Simulation summary

Ni7Cu [Fm-3m] / DFT-r2SCAN / K_0: 213 GPa
In3AlCl6(131) surface [Cmc21, No. 36] / r2SCAN+rVV10 / surface formation energy: 0.15 J m⁻²
thortveitite-type In2Si2O7, element: O, site: O2 / BSE on r2SCAN / redshift of the first oxygen K-edge peak from the conduction band onset by the Bethe-Salpeter equation: -0.1 eV / linear dichroism in O K-edge XAS: 2.53 Mb
Na2HgO2 [I4/mmm], start: r²SCAN / G0W0 from r2SCAN / lowest direct r2SCAN+G0W0 bandgap: 3.52 eV / difference between the direct and fundamental band gaps (G0W0 from r2SCAN): 0.09 eV
Sn4As3 [R3m, No. 160] / r2SCAN+rVV10 / K_0: 40 GPa
Pt3Ag4 [C2/m, No. 12] / DFT-r2SCAN / K_0: 153 GPa
Ba2CoReO6 [Fm-3m] / r2SCAN+U / computed band gap: 0.13 eV
LaGeH [Cmcm] / DFT-r2SCAN / net magnetization: 0.00 Bohr magnetons per atom
Sc2NH [P3m1, No. 156] / r2SCAN+rVV10 / K_0: 130 GPa
chalcopyrite ZnGeP2 [I-42d] / r2SCAN+rVV10 / ρ: 4.21 g/cm³ / energy relative to competing phases: -46 meV per atom / cohesion energy: 3.49 eV per atom; vs lab value: density 4.12 g/cm³ (single crystal)
2H-WTe2 [P63/mmc, No. 194] / rev-vdW-DF2 / ρ: 9.54 g/cm³ / energy relative to competing phases: 25 meV per atom; vs lab value: WTe2 (Pmn21): density 9.43 g/cm³
Ce3Ga [Pm-3m], (110) surface / DFT-r2SCAN / electron work function: 2.96 eV